When gaseous N2 (name: nitrogen) is calculated with ωB97X-D3(BJ), the zero-point energy correction is 0.155 eV and the harmonic vibrational frequency is 2493 cm^-1.

When interstitial aluminum in AlN (charge +3, atom: Al with 5 N at 1.82 to 2.15 Å and 5 Al at 2.39 to 2.50 Å, part of the defect) is calculated with r²SCAN, the QTAIM atomic charge of Al in the ground state is 2.39 e and the Al Bader charge variation ΔQ with respect to the perfect lattice is -0.01 e.

When an arsenic-on-silicon substitution in beta-Si3N4 (total magnetization (μB): 1 for q = 0, 0 for q = -1, metastable minimum for q = 0) is calculated with HISS (remark: it has rearranged away from the named sites; one charge is never the lowest (negative U); such values missed their lab check), the Franck–Condon shift d_FC in charge state 0, from the geometry of charge state -1 is 0.99 eV, the mean number of phonons emitted (Huang–Rhys factor) on relaxing in charge state 0 from the charge -1 geometry is 12, the effective vibrational energy ħΩ of the charge 0 state along the 0/-1 configuration coordinate is 74 meV, the Franck–Condon shift d_FC in charge state -1, from the geometry of charge state 0 is 1.04 eV, the mean number of phonons emitted (Huang–Rhys factor) on relaxing in charge state -1 from the charge 0 geometry is 12 and the effective vibrational energy ħΩ of the charge -1 state along the 0/-1 configuration coordinate is 83 meV.

When an In atom (with a share of the trapped electrons; neighbours O at 2.18, 2.19, 2.21, 2.24 and 2.40 Å; nearest metal In at 2.81 Å; 5.38 Å from the defect) at interstitial H (charge -1; as a hydroxyl; nearest metals Zn at 2.2 Å, Zn at 2.3 Å, Ga at 2.4 Å, In at 2.7 Å and In at 3.0 Å) in amorphous InGaZnO4 is calculated with LAK on r²SCAN geometries (remark: such values missed their lab check, which had only other elements; a learned potential made the glass; it may ionize in a larger cell; metals trap two of the electrons, and in HSE06 such forms are almost never as stable as charge +1; includes a lasting rearrangement of the glass), the ¹¹⁵In quadrupole coupling C_Q (eQV_zz/h) is 222 MHz and the asymmetry η_Q of the quadrupole coupling tensor is 0.77.